When Ca4Pt4SiGe3 (space group R3, No. 146) is calculated with LDA (remark: doubtful: it includes the strain energy of another functional's geometry), the energy of mixing from CaPtSi and CaPtGe in the P213 structure is -3.603 meV/atom.